DFT results

tetragonal Rh<sub>3</sub>P<sub>2</sub> (space group P-4m2, no. 115) | MACE-MPA-0 (machine-learned potential) | formation enthalpy: -0.7 eV atom⁻¹
tetragonal AgCoTi (space group I4mm, no. 107) | GGA-PBEsol | formation enthalpy: -0.1 eV atom⁻¹
monoclinic Zr<sub>4</sub>Nb<sub>2</sub>B<sub>3</sub>C (space group C2, no. 5) | r²SCAN | formation enthalpy: -0.5 eV atom⁻¹
defect stannite ZnGa2Se4 (space group I-42m) | PET-MAD-S 1.6 (machine-learned potential) | formation enthalpy: -0.8 eV atom⁻¹
Sc2AgC (space group R-3m) | GGA-PBEsol | formation enthalpy: -0.4 eV atom⁻¹
BaPtIn3 (space group I4mm) | r²SCAN+D3(BJ) | formation enthalpy: -0.7 eV atom⁻¹
cubic AlCoIrZr (space group F-43m, no. 216) | PET-OMat-S (machine-learned potential) | formation enthalpy: -0.7 eV atom⁻¹
orthorhombic Au<sub>2</sub>Rb<sub>2</sub>Se<sub>3</sub>S (space group Amm2, no. 38) | GGA-PBEsol | formation enthalpy: -0.6 eV atom⁻¹